DFT results

compound	space group	system	theory	remark	calculated surface bandgap Eg [eV]
SrGa2Se4(010) surface	Cccm	outermost layer half a layer of Sr, subsurface Se	r2SCAN+rVV10	-	2.18
YP3O9(10-1) surface	P2_1/m	outermost layer 2 O, subsurface 2 O	r²SCAN	-	3.45
pseudobrookite Ga2TiO5(011) surface	-	outermost layer half a layer of O, subsurface GaTiO	r²SCAN	-	3.14
TlNdTe2(10-110) surface	R-3m	outermost layer Te, subsurface TlNd	r2SCAN+rVV10	4f levels left out	0.71
BaSrCa2Te4(111) surface	P2/m	outermost layer BaSrCa2Te4, subsurface BaSrCa2Te4	r2SCAN+rVV10	-	1.85
Heusler Ru2TiSn(110) surface	-	outermost layer Ru2TiSn, subsurface Ru2TiSn	r²SCAN	-	0.00
Mg4MnTe4Se	I-4	(210) surface, ending in Mg over Mg2MnTe4Se	r2SCAN+rVV10	-	2.36
LaBiAl2O6(130) surface	Imm2	outermost layer half a layer of LaO, subsurface O	r²SCAN	-	3.46
Fe7(PO4)6(01-1) surface	P-1	outermost layer O (out of FeO), subsurface half a layer of O, Fe (out of FeO) and PO2	r2SCAN+U	-	1.00
Rb2PaF7(10-1) surface	C2/c	outermost layer F, subsurface Rb	r²SCAN	-	4.68
C3H6KO7P(001) surface	P2_12_12_1	outermost layer H, subsurface half a layer of H, O (out of CO), H, C (out of CO), half a layer of H and CP	r2SCAN+rVV10	-	5.32
Pb6CdTeO10(011) surface	C222_1	outermost layer 2 Pb (out of Pb2O2), subsurface 2 O (out of Pb2O2) and PbO	r²SCAN	-	2.43